{"formula": "Al2Cu2Pd2ZrMg", "sg": "P-4m2, No. 115", "xc": "r2SCAN meta-GGA", "average Bader charge of Mg [e]": 1.61, "average Bader charge of Zr [e]": 1.61, "average Bader charge of Pd [e]": -1.84, "average Bader charge of Cu [e]": -0.84, "average Bader charge of Al [e]": 1.07}